DFT results

crystal & space group & system & functional & remark & result \\
\hline
first intermediate in the aqueous cleavage of the Si-O bond of SiF3-OAs(OH)2 (a cluster model of arsenic-doped oxide) by F⁻ & - & 3 further explicit waters, etchant at 1 mol/L, associative path; at this point: adduct & ωB97M-V/SMD//B3LYP-D4 & - & Wiberg bond order (WBO) of the silicon–oxygen bond to the leaving group 0.73; net atomic charge of the silicon centre from intrinsic atomic orbitals 2.02 e; IAO-derived partial atomic charge on the O being displaced -0.98 e \\
Y-doped rutile TiO2 with 2 Y replacing Ti and 1 O vacancy per 8 formula units & - & min-energy config. found, (001) film, 0% biaxial strain, SG Imm2, ideal rutile axes, a ≤ b & GGA-PBEsol & the same calculation in PBEsol on the r2SCAN+rVV10 structure missed its lab check & high-frequency dielectric constant along a 5.32; electronic dielectric constant ε_∞ along b 5.32; optical permittivity ε_∞ along c 5.90 \\
bare wurtzite ZnO(10-10) & - & surface O atom (bonded to 3 Zn, and to Hf of the adsorbate; 0.1 Å below the adsorbate-free surface's top heavy atom) beside the adsorbed product of the step Hf(NMe2)4 → Hf(NMe2)3* + NMe2*, coverage 0.75 per nm² & r2SCAN on r2SCAN+rVV10 geometries & the product may have lower forms & ground-state q_Bader(O) -1.29 e; Bader charge of O with the core hole (hole charge included) -0.81 e \\
amorphous SiO2 with 4.1 OH per nm² & - & tricarbonyl(1,3-cyclohexadiene)ruthenium adsorbed on a full inhibitor layer of butylphosphonic acid (bound by BuPO3H2 + OH* → PC4H10O3* + H2O; 3.4 per nm²), less one molecule per cell,, 1.45 nm² cell & optB88-vdW//r2SCAN+rVV10 & not checked against measurements; one patch of a glass that a learned potential made; the slab has a lower form & E_ads of the molecule (negative = bound) -1.11 eV \\
Cu2O (copper(I) oxide) & Pn-3m, no. 224 & phosphorus substituting for oxygen (PO) & HSE & spin-orbit coupling matters here, and is left out; not checked against measurements & (1−/0) CTL above the VBM 0.70 eV; (1−/0) CTL below the CBM 1.33 eV \\
dimerized Si0.5Ge0.5(100)-(2×1) with all dimer atoms singly capped by chlorine & - & etch step (*Ge)SiCl3 → *GeCl + SiCl2(g) (SiCl2 leaving; once the site has reacted with 2 Cl2), at the Si that starts bonded to Cl at 2.07, Cl at 2.07, Cl at 2.08, Cl at 2.69 and Ge at 2.55 Å, whose 2.07 Å bond breaks, whose 2.55 Å bond breaks, 1.22 nm² cell & HSE06-D3(BJ)//r2SCAN+rVV10 & includes the strain of a crowded layer; its k-points omit Γ, so the gap may be too wide; one random arrangement of the alloy & computed pre-reaction bandgap of the thin slab with surface states 1.97 eV; vacuum-aligned HOMO level of the starting slab -6.76 eV; slab conduction band minimum (CBM) including surface states, relative to vacuum, before reaction -4.78 eV; computed HOMO–LUMO gap of the thin slab at the transition state, including surface states 1.68 eV \\
gas-phase dissociative ionization e⁻ + SnMe3(NEt2) → SnMe3⁺ + NEt2 + 2 e⁻ & - & - & PBE0-D3(BJ)//ωB97X-D3(BJ) & not checked against measurements & thermochemical reaction threshold ΔE(0 K) 8.83 eV \\
gaseous W(tBu)Cl5⁻ & - & doublet, anion of: (tert-butyl)pentachlorotungsten & ωB97X-D3(BJ) & - & W–C interatomic distance (central atom to ligand) 2.188 Å; distance from the W centre to the nearest ligand Cl atom 2.330 Å; maximum centre-to-ligand W–Cl distance 2.380 Å; smallest C–W–Cl bond angle 79 degrees; max. bond angle C-W-Cl 159 degrees; min ∠Cl-W-Cl 80 degrees \\
reaction Ir(hfac)* → Ir* + hfac* on Ir(211) & - & hfac: hexafluoroacetylacetonate & harmonic transition-state theory on rev-vdW-DF2 & this method missed its lab check on barriers; the barrier may be too low, as DFT didn't follow the whole path & log10 of the rate constant of the forward reaction in s⁻¹ at 200 °C 5.3; log10 of the rate constant of the forward reaction in s⁻¹ at 300 °C 6.7; log10 of the rate constant of the forward reaction in s⁻¹ at 400 °C 7.6; log10(k_rev/s⁻¹) at 300 °C, per site at unit coverages 6.3 \\
gas-phase reaction SiH2(NEt2)2 → SiH3(NEt2) + EtN=CHMe & - & - & ωB97M-V//PBE0-D3(BJ) & not checked against measurements & ΔrH(298 K) 144.2 kJ mol⁻¹; ΔG_rxn at 298 K and 1 bar 85 kJ mol⁻¹; ΔG_rxn at 500 K and 1 bar 43 kJ mol⁻¹; ΔG_rxn at 700 K and 1 bar 0.0 kJ mol⁻¹ \\
single Rh atom on freestanding monolayer 1H-WS2 with a V_W defect & - & - & RPBE on r2SCAN+rVV10 geometries & the same calculation in r2SCAN+rVV10 missed its lab check & depth of the deepest binding site below the free-atom energy (positive if bound) 7.63 eV; ΔE_TS for atom permeation, referenced to the gas-phase atom -4.18 eV; most favorable site energy, adatom on the perfect sheet as reference -5.58 eV; relative energy of the pass-through transition state (zero: adatom on pristine sheet) -2.13 eV \\
F⁻-assisted hydrolysis of the Si–O bond in Si(OH)2F-OSiH3 (SiO2 cluster model) in aqueous solution & - & with 3 extra explicit water molecules and 1 M etchant, via an associative route & r2SCAN-D4/SMD//B3LYP-D4 & this method missed its lab check; in ωB97M-V/SMD it lies below a neighboring minimum, so is no barrier from that side; the vibrations don't confirm a saddle & G_rel of the 2nd TS (H transfer, 25 °C, reference: reactants at infinite separation) 26.9 kJ mol⁻¹ \\